wurtzite gallium(III) nitride, pair made of cadmium on the gallium site and the lithium interstitial (Cd_Ga–Li_i), charge +1, spin 1/2, about Cs symmetry, nucleus: Cd with 4 N at 2.10 to 2.21 Å and 1 Li at 2.40 Å, part of the defect, 2.19 Å from the atom with the most spin
functional: HSE
remark: the isotropic part lacks core polarization
principal ¹¹¹Cd hyperfine value (smallest in size): 315 MHz
principal ¹¹¹Cd hyperfine value (middle in size): 456 MHz
principal ¹¹¹Cd hyperfine value (largest in size): 467 MHz